Computed values

compound & space group & system & method & energy relative to the unstrained cell [meV/atom] & mean in-plane stress, positive in tension [GPa] \\
\hline
OsGe & P213 & +1.6% biaxial (111) strain at constant perpendicular cell length & PET-OMAD-S+D3(BJ) (machine-learned potential) & 9.330 & 6.525 \\